Calculated properties

Task: estimate the HSE06 on r2SCAN geometries result for an H atom (neighbours In at 1.91 Å (which has 4 O), In at 1.95 Å (5 O); nearest O at 2.53 and 2.54 Å) at an O vacancy holding one H (charge +1; as H on metal; the missing O was bonded to 3 In and 1 Ga; nearest metals In at 1.9 Å, In at 2.1 Å, Ga at 2.4 Å, In at 2.4 Å and Ga at 3.3 Å) in amorphous InGaZnO4 (remark: such values missed their lab check, which had only other elements; a learned potential made the glass; includes a lasting rearrangement of the glass).
Answer: quadrupole coupling C_Q of ²H 0.059 MHz and field-gradient asymmetry η 0.21